r2SCAN meta-GGA predicts that Ga₃MgCa (No. 119) has a volume-specific absorption cross-section σ_abs/V of a small sphere in H₂O (400–700 nm) of 11 μm²/μm³ and a volume-specific absorption cross-section σ_abs/V of a small sphere in H₂O (700–1350 nm) of 5.6 μm²/μm³.

r2SCAN meta-GGA predicts that A15 GaMo₃ has a volume-specific absorption cross-section σ_abs/V of a small sphere in H₂O (400–700 nm) of 8.8 μm²/μm³ and a volume-specific absorption cross-section σ_abs/V of a small sphere in H₂O (700–1350 nm) of 3.3 μm²/μm³.

r2SCAN meta-GGA gives NiNdSb₂ (No. 129) a volume-specific absorption cross-section σ_abs/V of a small sphere in H₂O (400–700 nm) of 18 μm²/μm³ and a volume-specific absorption cross-section σ_abs/V of a small sphere in H₂O (700–1350 nm) of 6.1 μm²/μm³.

r2SCAN meta-GGA predicts that Sc4GeS3 (I4/mmm) has a volume-specific absorption cross-section σ_abs/V of a small sphere in H₂O (400–700 nm) of 19 μm²/μm³ and a volume-specific absorption cross-section σ_abs/V of a small sphere in H₂O (700–1350 nm) of 15 μm²/μm³.